First-principles data

Task: estimate the r²SCAN+rVV10 result for an N atom (in C8H19N2Ta; bonded to 2 C and Ta) of the adsorbed product of the step O-H* + O-Ta(NtBu)(NEt2)2* → (O)2Ta(NtBu)(NEt2)* + HNEt2 (earlier: Ta(NtBu)(NEt2)3 binds at O-H and loses NEt2 as HNEt2) on amorphous Ta2O5 surface with OH at an areal density of 4.7 nm⁻² (surface coverage 0.79 nm⁻²) (remark: one small patch, and a learned potential made the glass; the surface is metastable, as it has a lower form; the product may have lower forms).
Answer: shortest N–C bond length 1.46 angstrom, distance from N to its farthest bonded C neighbor 1.47 angstrom, N–Ta bond length 1.94 angstrom and height z (z = 0 at the top heavy atom of the adsorbate-free surface) 0.0 angstrom

Q: What does r²SCAN+rVV10 give for an N atom (in C2H6N; bonded to 2 C, and to Si of the surface) of reacted Sn(NMe2)4 (split into C6H18N3Sn (on Ni and Si) and C2H6N (on Si)) on NiSi(010) (clean surface, Pnma indexing, b = shortest axis) (surface coverage 0.44 nm⁻²) (remark: the thin slab distorts; the surface is metastable, as it has a lower form; other products may be lower)?
A: The shortest N–C bond length is 1.45 angstrom, the distance from N to its farthest bonded C neighbor is 1.47 angstrom, the d(N–Si_surf) is 1.78 angstrom and the height z (z = 0 at the top heavy atom of the adsorbate-free surface) is 2.0 angstrom.